Computed values

[WC] PbZn3Se2Te2 [Pmm2] (remark: doubtful: it includes the strain energy of another functional's geometry): E_f = -0.4 eV atom⁻¹
[SOGGA] PbZnSe2 [P4/mmm]: E_f = -0.3 eV atom⁻¹
[PBEsol] Sc6CoSe2 [P-62m]: E_f = -0.8 eV atom⁻¹
[PET-OMat-S (machine-learned potential)] WAg5Zn4 [P4/mmm]: E_f = 0.1 eV atom⁻¹
[PBEsol] Fe2IrCo2NiGa2 [P-4m2]: E_f = -0.2 eV atom⁻¹
[MACE-MPA-0 (machine-learned potential)] Cd2SnO3 [P-3m1]: E_f = -1.1 eV atom⁻¹
[PBEsol] La4PTe3 [R-3m]: E_f = -1.6 eV atom⁻¹
[WC] CdMnAu2 [Fm-3m]: E_f = -0.1 eV atom⁻¹
[PET-OMat-S (machine-learned potential)] WAu3 [P63/mmc]: E_f = 0.5 eV atom⁻¹
[r2SCAN] Cu2PbSnSeTe3 [Ama2]: E_f = -0.2 eV atom⁻¹
[RPA@r2SCAN] NbPt2 [Immm]: E_f = -0.7 eV atom⁻¹
[r2SCAN] CoIrNi2Cu2 [C2/m] (remark: doubtful: it includes the strain energy of another functional's geometry): E_f = 0.1 eV atom⁻¹
[HSE06+D3(BJ)] C3H3P7S3 [P-1]: E_f = 0.2 eV atom⁻¹
[PET-MAD-S 1.6 (machine-learned potential)] half-Heusler ScAuSn [F-43m]: E_f = -0.8 eV atom⁻¹
[PBEsol] Ge5Si5C2 [Cm]: E_f = 0.3 eV atom⁻¹
[r2SCAN] Ga5N3Se3 [Pmm2]: E_f = -0.5 eV atom⁻¹
[SCAN+rVV10] YWP3 [Cmcm]: E_f = -0.4 eV atom⁻¹
[r2SCAN] CoNiAgCu [Pmm2]: E_f = 0.3 eV atom⁻¹
[PBEsol] Ga4N2PAs [P3m1]: E_f = -0.2 eV atom⁻¹
[PBEsol] Nb6CrOsRu4 [Immm]: E_f = -0.2 eV atom⁻¹
[MACE-MPA-0 (machine-learned potential)] Fe7Ni [Pmmm]: E_f = 0.0 eV atom⁻¹
[RPA@r2SCAN] TiMo2Cu [P4mm]: E_f = 0.0 eV atom⁻¹
[PBEsol] HfZr2N [Cmc21]: E_f = -1.0 eV atom⁻¹
[HSE06] NbV5 [P-3m1] (remark: doubtful: it includes the strain energy of another functional's geometry): E_f = 0.0 eV atom⁻¹